{"compound": "reaction Ru(CH2CHCH2)2(cod)* → Ru(CH2CHCH2)(cod)* + CH2CHCH2* on Ru(0001)", "system": "cod: 1,5-cyclooctadiene", "method": "rev-vdW-DF2", "remark": "this method puts whole depositions too far uphill", "ΔE_rxn (species adsorbed separately) [eV]": -2.39}
{"compound": "clean (110) surface of Mo", "system": "reaction MoCl5 → MoCl4* + Cl* (dissociative adsorption), 1.12 nm² cell", "method": "r2SCAN+rVV10", "remark": "not checked against measurements", "reaction energy ΔE, separated reactants → product, at the most favorable site found [eV]": -8.30}
{"compound": "the reaction AlH2(acac)* → AlH2* + acac* on Al/Ir-terminated IrAl(110)", "system": "acac: acetylacetonate", "method": "r2SCAN+rVV10//rev-vdW-DF2", "remark": "this method puts whole depositions too far uphill; a bond is so stretched that an adsorbate may be little more than its pieces", "ΔE_rxn (species adsorbed separately) [eV]": 1.53}
{"compound": "amorphous SiO2 surface with an OH density of 4.1 nm⁻²", "system": "reaction O-H* + MoCl5 → O-MoCl4* + HCl at a full inhibitor layer of ethanol (bound by EtOH + OH* → C2H5O* + H2O; 3.4 per nm²), less one molecule per cell,, 1.45 nm² cell", "method": "optB88-vdW//r2SCAN+rVV10", "remark": "not checked against measurements; one patch of a glass that a learned potential made; the slab has a lower form", "ΔEr for non-interacting reactants going to non-interacting products [eV]": -0.62}
{"compound": "reaction Ru(cyclo[C(CHCH3)CHCHCHCH])(EtCp)* → Ru(EtCp)* + cyclo[C(CHCH3)CHCHCHCH]* on Ru/Si-terminated CsCl-type RuSi(110)", "method": "optB88-vdW//rev-vdW-DF2", "remark": "this method puts whole depositions too far uphill", "ΔE_rxn (species adsorbed separately) [eV]": -0.84}
{"compound": "ZnF* dissociation to Zn* and F* on the Rh(111) surface", "method": "RPBE//rev-vdW-DF2", "remark": "this method puts whole depositions too far uphill", "ΔE_rxn (species adsorbed separately) [eV]": 0.92}
{"compound": "the reaction cyclo[CH2CHCHCHCHCH]* → CH2CHCHCHCHCH* on Cu(111)", "method": "rev-vdW-DF2", "remark": "not checked against measurements", "ΔE_rxn (species adsorbed separately) [eV]": 0.80}